compound  symmetry  system  functional  remark  result
tetragonal HfTiCu3(100) surface  P4/nmm, tetragonal  thickness t = 9.5 Å  DFT-r2SCAN  -  density of states within about 0.2 eV of the Fermi level 0.628 states/eV per atom
tetragonal WRu3CoSi5(110) surface  P4mm, tetragonal  thickness t = 4.1 Å  DFT-HSE06  -  density of states within about 0.2 eV of the Fermi level 0.419 states/eV per atom
rhombohedral YRh2PdGa4(11-20) surface  R-3m, rhombohedral  thickness t = 8.4 Å  DFT-r2SCAN  -  density of states within about 0.2 eV of the Fermi level 0.475 states/eV per atom
Ca3ZrPd4  P4/mmm  (110) surface, 12.0 Å film  DFT-r2SCAN  doubtful  density of states within about 0.2 eV of the Fermi level 0.521 states/eV per atom
tetragonal TaRu3Ge2  P4/mmm, tetragonal  -  HSE12  -  density of states within about 0.2 eV of the Fermi level 0.414 states/eV per atom
orthorhombic UAu2Al2(110) surface  Cmme, orthorhombic  thickness t = 4.3 Å  HSE03  not the ground state  density of states within about 0.2 eV of the Fermi level 0.594 states/eV per atom; spin polarisation near the Fermi level 0.05 %
rhombohedral Mg6In8Ga(0001) surface  R-3, rhombohedral  thickness t = 12.2 Å  DFT-HSE06  doubtful  density of states within about 0.2 eV of the Fermi level 0.300 states/eV per atom
Np2Ni2In  P4/mbm  (100) surface, 10.5 Å film  DFT-r2SCAN  not the ground state  density of states within about 0.2 eV of the Fermi level 0.962 states/eV per atom; spin polarisation near the Fermi level 38.61 %; largest spin moment on one atom 3.974 μB
CoPt  -  (001) film, about 7 Å thick, with Ni for the outermost Pt  DFT-r2SCAN  -  density of states within about 0.2 eV of the Fermi level 1.460 states/eV per atom; spin polarisation near the Fermi level -82.12 %; largest spin moment on one atom 1.955 μB
Nb5Pd4As4  I4/m  (110) surface, 14.8 Å film  vdW-DF2  -  density of states within about 0.2 eV of the Fermi level 0.493 states/eV per atom
CaLa2Pd2  P4/mbm  -  r²SCAN+SOC  -  density of states within about 0.2 eV of the Fermi level 0.830 states/eV per atom
monoclinic Mg2GaAl2  P2/m, monoclinic  -  DFT (LDA)  -  density of states within about 0.2 eV of the Fermi level 0.392 states/eV per atom
YAu3  Pmmn  (001) surface, 5.1 Å film  MVS  -  density of states within about 0.2 eV of the Fermi level 0.386 states/eV per atom
rhombohedral LaPdAuAg  R3m, rhombohedral  -  DFT (LDA)  -  density of states within about 0.2 eV of the Fermi level 0.406 states/eV per atom; mean Fermi velocity 5.473 10⁵ m/s
Ca2AuGa  Amm2  (010) surface, 8.2 Å film  DFT-HSE06  -  density of states within about 0.2 eV of the Fermi level 0.673 states/eV per atom
tetragonal Ru2RhPt  P4mm, tetragonal  -  WC  -  density of states within about 0.2 eV of the Fermi level 1.112 states/eV per atom; mean Fermi velocity 4.763 10⁵ m/s
tetragonal Ba2TaS2Se2(100) surface  I4/mmm, tetragonal  thickness t = 7.2 Å  HSEsol  -  density of states within about 0.2 eV of the Fermi level 0.243 states/eV per atom
orthorhombic HfTi2O  Cmmm, orthorhombic  -  DFT-PBEsol  -  density of states within about 0.2 eV of the Fermi level 0.513 states/eV per atom; mean Fermi velocity 3.305 10⁵ m/s; shear modulus (Hill average) 100.2 GPa; Young's modulus (Hill average) 249.2 GPa; Poisson's ratio (Hill average) 0.243; longitudinal speed of sound in a polycrystal 5.892 km/s
orthorhombic ZrPtPd2(001) surface  Cmcm, orthorhombic  thickness t = 4.6 Å  DFT-HSE06  -  density of states within about 0.2 eV of the Fermi level 0.315 states/eV per atom
PdAu3In2  C2/m  (100) surface, 5.9 Å film  DFT-PBEsol  -  density of states within about 0.2 eV of the Fermi level 0.299 states/eV per atom
hexagonal Zr4GeC2As  P-6m2, hexagonal  -  BEEF-vdW  -  density of states within about 0.2 eV of the Fermi level 0.378 states/eV per atom
tetragonal HfZrCSi(110) surface  P4/mmm, tetragonal  thickness t = 5.0 Å  DFT-r2SCAN  -  density of states within about 0.2 eV of the Fermi level 0.202 states/eV per atom
orthorhombic MoReS3Te  Pmn2_1, orthorhombic  two-dimensional (2D) nanosheet, N = 4 layers  MS-B86bl  doubtful: the differences between the cells may be largely numerical noise or rounding  density of states within about 0.2 eV of the Fermi level 0.604 states/eV per atom
SrMg5In6  -  film with its surfaces parallel to the (010) planes, t_film ≈ 7 Å, surface ∥ parent {110}_tet, Sn replacing the outermost In  DFT-r2SCAN  doubtful  density of states within about 0.2 eV of the Fermi level 0.505 states/eV per atom